DFT results

Ca2OS (R-3m) by LAK -> conduction-band effective mass 0.51 mₑ
AlScIn2N4 (C2/m) by HSE06 -> calculated min. direct gap 3.101 eV